DFT results

Within r2SCAN with HSE06 band edges, Er_Zr in ordered Hf0.875Zr0.125O2 (P1, No. 1) (remark: 4f levels left out) is found to have a (0/-) thermodynamic transition level above the valence band edge of 0.80 eV and a (0/-) thermodynamic transition level below the conduction band edge of 5.10 eV.
Within HSE06 hybrid DFT, the (C_Si–Na_i) defect complex in diamond cubic Si (Fd-3m, No. 227) is found to have a total magnetisation (charge state +1) of 0 μB.
Within r2SCAN with HSE06 band edges, Ga_Ge in rutile GeO2 (P4_2/mnm, No. 136) (at the allowed chemical potentials that minimize its formation energy) (remark: further charges may be stable) is found to have a defect formation energy E^f for a mid-gap Fermi level of 0.70 eV.
Within r2SCAN meta-GGA, a random alloy of Ir0.067B0.933As (F-43m, No. 216) is found to have a mixing enthalpy of 67.8 meV per atom, an enthalpic interaction parameter of 2.179 eV per shared site, a ρ_calc of 5.74 g/cc and a relative volume deviation from Vegard's law of 0.5 %.
Within r2SCAN with HSE06 band edges, B_C in T2-MgAl2C2 (P-3m1, No. 164) is found to have a (+/0) thermodynamic transition level above the valence band edge of 0.36 eV, a (+/0) thermodynamic transition level below the conduction band edge of 2.13 eV, a (0/-) thermodynamic transition level above the valence band edge of 0.66 eV and a (0/-) thermodynamic transition level below the conduction band edge of 1.84 eV.
Within HSE06 hybrid DFT, a (0001)-oriented hexagonal perovskite Ba5Nb4O15 surface (top layer Ba, then 3 O, from the bulk band edges) is found to have an ionization potential (IP) of 5.93 eV.
Within r2SCAN with HSE06 band edges, O on N's site in Mg3BiN (Pm-3m) (in the growth that favours it most) is found to have a defect formation energy E^f for a mid-gap Fermi level of 0.60 eV.
F on S's site in WMoS4 (P-6m2) (site 2g at 0 0 0.38) was studied in r2SCAN+rVV10 with HSE06 band edges, where its zero-phonon energy for electron capture at a centre of charge +1 equals 0.87 eV, its Franck–Condon shift for electron capture at charge +1 equals 0.29 eV, its ⟨ħω⟩ (e⁻ capture, initial q = +1) equals 28 meV, its lower limit on the Huang–Rhys factor for electron capture by a center of charge +1 equals 10.5, its classical electron capture barrier ΔEb (initial charge +1) equals 0.28 eV and its peak photon energy emitted if electron capture by the +1 charge state is radiative equals 0.58 eV.
A neutral O vacancy in Y2Cu(SO4)2(TeO3)2 (P-1) (site 2i at 0.14 0.74 0.94, O-rich) was studied in r2SCAN meta-GGA, where its ΔEf without atomic relaxation equals 2.99 eV and its net magnetic moment change Δμ equals 0.0 μB.
a (131)-oriented FeSbO4 surface (Cmmm, No. 65) (top layer O, then O and FeSb, from the bulk band edges) was studied in r2SCAN+U, where its ionization potential (IP) equals 7.10 eV.
The (Vac_O–H_i) defect complex in Si2N2O (Cmc2_1, No. 36) was studied in r2SCAN meta-GGA, where its association energy (energy cost of separating the pair) for Vac_O[0] + H_i[-] -> (Vac_O–H_i)[-] equals 0.96 eV and its association energy (energy cost of separating the pair) for Vac_O[-] + H_i[-] -> (Vac_O–H_i)[2-] equals 0.28 eV.
Within r2SCAN meta-GGA, the (10-10) surface of LaScRh2Ga2 (P-3m1) (ending in half a plane of LaSc over RhGa) is found to have a work function φ of 2.91 eV.
Within HSE06 hybrid DFT, a (001)-oriented ordered Mg0.5Cd0.5Te0.25Se0.75 surface (C2, No. 5) (top layer a half layer of Se, then Cd, from the bulk band edges) is found to have an EA of 4.58 eV.
Sr4Al6O12Te sodalite was studied in r2SCAN meta-GGA, where its E_form equals -3.23 eV atom⁻¹.
Within HSE06 hybrid DFT, a (001)-oriented Bi3SbS6 surface (P2_1/m, No. 11) (top layer S, then Bi, from the bulk band edges) is found to have an EA of 4.19 eV.
Within r2SCAN+rVV10, TlCaTeI (R3m, No. 160) is found to have a layer height h from lowest to highest nucleus of 5.48 Å, a layer strain upon isolation from the bulk of -0.7 %, a repeat distance per layer in the bulk of 8.44 Å and a min. interlayer contact length of 3.88 Å.
As on Ge's site in MgGeSb2 (I-42d) (in the growth that favours it most) was studied in r2SCAN+rVV10 with HSE06 band edges, where its defect formation energy E^f for a mid-gap Fermi level equals 1.44 eV.
Within r2SCAN meta-GGA, a (100)-oriented L21 Fe2NbAl surface (top layer a half layer of Fe, then NbAl, from the bulk band edges) is found to have an EA of 3.56 eV.
Within r2SCAN+rVV10, ZrTaTe4 (C2/m, No. 12) is found to have a D(EF) with spin-orbit interaction of 0.48 per eV per atom.
Within DD-RSH-CAM, F on O's site in Zr2ON2 (P1) (site 1a at 0.02 0.75 0.03) is found to have a (+/0) thermodynamic transition level above the valence band edge of 2.93 eV and a (+/0) thermodynamic transition level below the conduction band edge of 0.01 eV.
Within r2SCAN with HSE06 band edges, interstitial Li in orthorhombic Sr2Si (Pnma) is found to have a (+/0) thermodynamic transition level above the valence band edge of 0.81 eV and a (+/0) thermodynamic transition level below the conduction band edge of 0.01 eV.
The (13-3) surface of Zn3Te2Se (Cc) (ending in Zn over Zn4Te4Se2) was studied in r2SCAN+rVV10, where its mean surface excess energy per unit area equals 0.46 J/m^2 and its average of the principal surface stresses (mean of both faces, tension positive) equals 0.4 N/m.
a (100)-oriented Bi3FeO7 surface (P2_1, No. 4) (top layer 2 Bi, then O, from the bulk band edges) was studied in r2SCAN+U, where its ionization potential (IP) equals 4.85 eV.
a (100)-oriented BeCdGe2P4 surface (I-4, No. 82) (top layer a half layer of P, then P, from the bulk band edges) was studied in r2SCAN meta-GGA, where its ionization potential (IP) equals 5.30 eV.